Simulation summary

NbAu$_2$ (10-10)/cubic ZrO$_2$ (111) / r2SCAN+rVV10 (remark: this method failed a lab check: work of separation) / work of separation 1.98 J/m²
YOI on ZrNI / r2SCAN+rVV10 with HSE06 band edges / electron barrier from the lower sheet into the upper 1.78 eV